First-principles data

F-43m BP(111)B on F-43m SiC(111)A, fit 4 by r²SCAN+rVV10 with HSE06 band edges -> valence-band edge of BP above that of SiC 1.26 eV, conduction-band edge of BP above that of SiC 0.984 eV
cubic CaS (100)/orthorhombic Ca2Si (001) heterojunction by r²SCAN+rVV10 with HSE06 band edges -> valence-band edge of CaS above that of Ca2Si -2.91 eV, conduction-band edge of CaS above that of Ca2Si -0.189 eV
orthorhombic Ag2BaSnS4 (001)/cubic Tl2PtCl6 (100) heterojunction by r²SCAN+rVV10 with HSE06 band edges -> valence-band edge of Ag2BaSnS4 above that of Tl2PtCl6 1.90 eV, conduction-band edge of Ag2BaSnS4 above that of Tl2PtCl6 0.663 eV
orthorhombic GeS (100)/hexagonal MoTe2 (0001) heterojunction by r²SCAN+rVV10 with HSE06 band edges -> valence-band edge of GeS above that of MoTe2 -0.0108 eV, conduction-band edge of GeS above that of MoTe2 0.469 eV
cubic NaCl (100)/rhombohedral ZnPdF6 (11-20) heterojunction by r²SCAN+rVV10 with HSE06 band edges -> valence-band edge of NaCl above that of ZnPdF6 2.34 eV, conduction-band edge of NaCl above that of ZnPdF6 5.12 eV
P4/nmm NdOCl(001) on I4/mmm BaO2(110) by r²SCAN+rVV10 with HSE06 band edges (remark: 4f levels left out) -> valence-band edge of NdOCl above that of BaO2 -3.19 eV, conduction-band edge of NdOCl above that of BaO2 -1.11 eV
cubic In2O3 (100)/cubic Rb2PtCl6 (100) heterojunction by r²SCAN+rVV10 with HSE06 band edges -> valence-band edge of In2O3 above that of Rb2PtCl6 -0.102 eV, conduction-band edge of In2O3 above that of Rb2PtCl6 -0.514 eV
hexagonal MoTe2 (0001)/orthorhombic GeSe (100) heterojunction by r²SCAN+rVV10 with HSE06 band edges -> valence-band edge of MoTe2 above that of GeSe -0.243 eV, conduction-band edge of MoTe2 above that of GeSe -0.366 eV
Fm-3m K2SnCl6(111) on P63/m Ba4Ta2O9(0001) by r²SCAN+rVV10 with HSE06 band edges -> valence-band edge of K2SnCl6 above that of Ba4Ta2O9 -2.63 eV, conduction-band edge of K2SnCl6 above that of Ba4Ta2O9 -4.54 eV
cubic NaCl (110)/α-SrTa2O6 (001) heterojunction, coincidence cell 3 by r²SCAN+rVV10 with HSE06 band edges -> valence-band edge of NaCl above that of SrTa2O6 -0.605 eV, conduction-band edge of NaCl above that of SrTa2O6 1.28 eV
P63mc CdS(10-10) on P4/nmm LaOBr(001) by r²SCAN+rVV10 with HSE06 band edges -> valence-band edge of CdS above that of LaOBr 0.968 eV, conduction-band edge of CdS above that of LaOBr -1.87 eV
Fm-3m Ar(110) on Ibam Na3AgO2(001) by r²SCAN+rVV10 with HSE06 band edges -> valence-band edge of Ar above that of Na3AgO2 -8.37 eV, conduction-band edge of Ar above that of Na3AgO2 -0.256 eV
tetragonal HfO2 (001)/orthorhombic KNbO3 (100) heterojunction by r²SCAN+rVV10 with HSE06 band edges -> valence-band edge of HfO2 above that of KNbO3 -2.91 eV, conduction-band edge of HfO2 above that of KNbO3 0.105 eV
tetragonal Rb2HgO2 (001)/cubic CoAl2O4 (100) heterojunction by r²SCAN+rVV10 with HSE06 band edges -> valence-band edge of Rb2HgO2 above that of CoAl2O4 -0.297 eV, conduction-band edge of Rb2HgO2 above that of CoAl2O4 -1.99 eV
Fm-3m Ar(100) on F-43m GaP(110) by r²SCAN+rVV10 with HSE06 band edges -> valence-band edge of Ar above that of GaP -5.44 eV, conduction-band edge of Ar above that of GaP 2.76 eV
SiO2 (001) (P41212)/ferroelectric orthorhombic ZrO2 (100) heterojunction by r²SCAN+rVV10 with HSE06 band edges -> valence-band edge of SiO2 above that of ZrO2 -0.959 eV, conduction-band edge of SiO2 above that of ZrO2 1.10 eV
trigonal Se (10-10)/rhombohedral Ga2O3 (0001) heterojunction by r²SCAN+rVV10 with HSE06 band edges -> valence-band edge of Se above that of Ga2O3 1.36 eV, conduction-band edge of Se above that of Ga2O3 -1.70 eV
F-43m LiZnN(100) on R-3m SrZrN2(10-14) by r²SCAN+rVV10 with HSE06 band edges -> valence-band edge of LiZnN above that of SrZrN2 0.890 eV, conduction-band edge of LiZnN above that of SrZrN2 1.64 eV
cubic LiBr (100)/orthorhombic HfGeTe4 (010) heterojunction, coincidence cell 2 by r²SCAN+rVV10 with HSE06 band edges -> valence-band edge of LiBr above that of HfGeTe4 -2.23 eV, conduction-band edge of LiBr above that of HfGeTe4 3.26 eV
hexagonal AlN (10-10)/loellingite FeAs2 (010) heterojunction by r²SCAN+rVV10 with HSE06 band edges -> valence-band edge of AlN above that of FeAs2 -1.67 eV, conduction-band edge of AlN above that of FeAs2 2.65 eV
monoclinic ZnSiO3 (010)/tetragonal CuAlS2 (101) heterojunction by r²SCAN+rVV10 with HSE06 band edges -> valence-band edge of ZnSiO3 above that of CuAlS2 -2.81 eV, conduction-band edge of ZnSiO3 above that of CuAlS2 -0.393 eV
fluorite ThO2 (111)/trigonal La2O3 (0001) heterojunction by r²SCAN+rVV10 with HSE06 band edges -> valence-band edge of ThO2 above that of La2O3 0.145 eV, conduction-band edge of ThO2 above that of La2O3 0.902 eV
fluorite CaF2 (110)/hexagonal GaN (11-20) heterojunction, coincidence cell 3 by r²SCAN+rVV10 with HSE06 band edges -> valence-band edge of CaF2 above that of GaN -4.27 eV, conduction-band edge of CaF2 above that of GaN 2.02 eV
Pnma GdScO3(110) on P63/mmc WSe2(0001) by r²SCAN+rVV10 with HSE06 band edges (remark: 4f levels left out) -> valence-band edge of GdScO3 above that of WSe2 -1.17 eV, conduction-band edge of GdScO3 above that of WSe2 3.69 eV